{"formula": "Ru2Pt", "sg": "P-3m1, #164", "xc": "rev-vdW-DF2", "DOS near EF (about ±0.2 eV) [states/eV per atom]": 1.056, "⟨vF⟩ [10⁵ m/s]": 5.125, "Drude ħω_p (rms average over x, y and z) [eV]": 7.963, "intraband plasma frequency ωp (E ∥ ab) [eV]": 8.748, "free-carrier plasma energy in the c direction [eV]": 6.098, "orientationally averaged ρλ figure of merit [10⁻¹⁶ Ω m²]": 4.720}